At the r²SCAN level, TaTcC$_2$ (Imm2) shows a bulk modulus B$_0$ of 345 GPa.
According to r2SCAN+rVV10, Pr$_5$InAs$_4$ (Cmcm) has a bulk modulus B$_0$ of 70 GPa.
At the r²SCAN level, V$_4$Mo$_3$Tc (Pmmm) shows a bulk modulus B$_0$ of 239 GPa.
According to r2SCAN+rVV10, YB (R-3m) has a bulk modulus B$_0$ of 84 GPa.
According to r²SCAN, DyHoErYO$_6$ (Ibca) has a bulk modulus B$_0$ of 156 GPa.
At the r2SCAN+rVV10 level, LiMg$_3$InO$_5$ (Cmcm) shows a bulk modulus B$_0$ of 156 GPa.
In the lab, BN (cubic, F-43m) shows a bulk modulus of 370 GPa. At the r2SCAN+rVV10 level, 6H-boron nitride (P6$_3$mc) shows a bulk modulus B$_0$ of 395 GPa.
At the r2SCAN+rVV10 level, Y4BiS2 (Cmcm) shows a bulk modulus B$_0$ of 81 GPa.